r2SCAN meta-GGA gives ScMgZrNb₂Al₅ [R3̄m, No. 166] a theoretical density of 4.48 g/cm^3, an E_hull (compound itself excluded from the hull) of 51 meV per atom, an atomization energy per atom of 4.62 eV/atom and an electronic density of states at the Fermi level N(E_F) of 0.47 per eV per atom.